DFT (r2SCAN) gives a (001) film of La5P4As (~11 Å thick ({110} of the parent cubic lattice), outermost La replaced by Ce) a calculated band gap of 0.00 eV. optB88-vdW gives neutral Se on the Te site (site 3 of 6) in Mo4SSeTe6 in Cm (24-atom supercell, elemental reference states) (remark: doubtful: it includes the strain energy of another functional's geometry) a defect formation energy of -0.83 eV.